First-principles data

Within TM, a freestanding sheet of MoNbS$_3$Se [#6] (N = 2 layers) is found to have an electronic density of states near the Fermi level (within about 0.2 eV) of 0.558 states/eV per atom. Within N12, a (100)-oriented slab of CuTiW (roughly 8 angstroms thick, using the ordered phase's crystallographic axes, outermost copper atoms replaced by nickel) is found to have an electronic density of states near the Fermi level (within about 0.2 eV) of 1.000 states/eV per atom. Within HSE06, the (11-20) surface of In3Se [R-3m] (7.8 Å film) (remark: doubtful) is found to have an electronic density of states near the Fermi level (within about 0.2 eV) of 0.331 states/eV per atom. A (110)-oriented surface of AgRuScY [#99] (film 11.7 angstroms in thickness) was studied in PBEsol, where its electronic density of states near the Fermi level (within about 0.2 eV) equals 0.671 states/eV per atom. A (100)-oriented surface of CuNiSc [#63] (film 5.9 angstroms in thickness) was studied in LDA, where its electronic density of states near the Fermi level (within about 0.2 eV) equals 0.633 states/eV per atom. Within r2SCAN+SOC, a (11$\bar{2}$0)-oriented surface of Cu$_2$Nb [#191] (film 4.2 angstroms in thickness) is found to have an electronic density of states near the Fermi level (within about 0.2 eV) of 1.140 states/eV per atom. A (110)-oriented surface of Ag$_2$RuSc$_3$ [#123] (film 9.2 angstroms in thickness) was studied in HSE06, where its electronic density of states near the Fermi level (within about 0.2 eV) equals 0.633 states/eV per atom. Within BLYP, AgSc$_4$Zn [#123] is found to have an electronic density of states near the Fermi level (within about 0.2 eV) of 1.760 states/eV per atom. Within optB86b-vdW, the (100) surface of YGe [Pnma] (11.8 Å film) is found to have an electronic density of states near the Fermi level (within about 0.2 eV) of 0.719 states/eV per atom. Within r²SCAN, Ga$_4$Mn$_5$Zn [#123] (remark: doubtful) is found to have an electronic density of states near the Fermi level (within about 0.2 eV) of 0.473 states/eV per atom. A (110)-oriented surface of Cu$_4$La$_3$Ru$_2$ [#12] (film 7.8 angstroms in thickness) was studied in PBEsol, where its electronic density of states near the Fermi level (within about 0.2 eV) equals 0.453 states/eV per atom. A (110)-oriented surface of Al$_3$Rh$_2$Ti [#123] (film 8.3 angstroms in thickness) was studied in HSE06, where its electronic density of states near the Fermi level (within about 0.2 eV) equals 0.450 states/eV per atom. Within r2SCAN+D3(BJ)-ATM, a (001)-oriented surface of MoSiTi [#62] (film 12.0 angstroms in thickness) is found to have an electronic density of states near the Fermi level (within about 0.2 eV) of 0.624 states/eV per atom. Zr3Cu4Al2 [C2/m] was studied in PBEsol, where its electronic density of states near the Fermi level (within about 0.2 eV) equals 0.898 states/eV per atom. Within r²SCAN, the (11-20) surface of LaHfAs2 [R-3m] (10.0 Å film) is found to have an electronic density of states near the Fermi level (within about 0.2 eV) of 0.365 states/eV per atom. The (11-20) surface of Ag3Cu2Al3 [P3m1] (7.1 Å film) was studied in r²SCAN, where its electronic density of states near the Fermi level (within about 0.2 eV) equals 0.298 states/eV per atom. A (110)-oriented surface of Ag$_3$La$_4$Pd [#123] (film 7.9 angstroms in thickness) was studied in r2SCAN+rVV10, where its electronic density of states near the Fermi level (within about 0.2 eV) equals 1.000 states/eV per atom. Within r²SCAN, a (101)-oriented surface of Ru$_5$Si$_4$Ti [#123] (film 8.6 angstroms in thickness) is found to have an electronic density of states near the Fermi level (within about 0.2 eV) of 0.438 states/eV per atom. Within LDA, a (11$\bar{2}$0)-oriented surface of AlC$_2$STi$_4$ [#187] (film 6.2 angstroms in thickness) is found to have an electronic density of states near the Fermi level (within about 0.2 eV) of 0.602 states/eV per atom. The (010) surface of La3NTeSe [P21/m] (4.2 Å film) was studied in SCAN+rVV10, where its electronic density of states near the Fermi level (within about 0.2 eV) equals 0.763 states/eV per atom. Within r2SCAN+SOC, a (10$\bar{1}$1)-oriented surface of Ir$_6$Ta$_7$ [#166] (film 8.9 angstroms in thickness) is found to have an electronic density of states near the Fermi level (within about 0.2 eV) of 0.911 states/eV per atom. Within r²SCAN, SbSc$_2$Te [#166] is found to have an electronic density of states near the Fermi level (within about 0.2 eV) of 0.526 states/eV per atom and an average Fermi velocity of 4.804 10⁵ m/s. Within PBEsol, a (100)-oriented surface of InS$_2$Se$_2$Ta$_2$ [#44] (film 6.8 angstroms in thickness) is found to have an electronic density of states near the Fermi level (within about 0.2 eV) of 0.190 states/eV per atom. Within r²SCAN, a (100)-oriented surface of N$_4$NbTaTi$_2$ [#139] (film 10.8 angstroms in thickness) is found to have an electronic density of states near the Fermi level (within about 0.2 eV) of 0.424 states/eV per atom.